First-principles data

low-density amorphous structure of InGaZnO4 at 5.24 grams per cubic centimetre, In atom (bonded to 5 O; 2.60 Å from the defect) at an O vacancy holding two H (charge 0; as two H on metals; the missing O was bonded to 2 Ga and 2 Zn; nearest metals Ga at 1.8 Å, Zn at 2.1 Å, Ga at 2.7 Å, Zn at 2.7 Å and Zn at 3.6 Å) / HSE06 on r2SCAN geometries (remark: such values missed their lab check, which had only other elements; a learned potential made the glass; includes a lasting rearrangement of the glass; the sign means little, as η is near 1) / quadrupole coupling C_Q of ¹¹⁵In: 249 MHz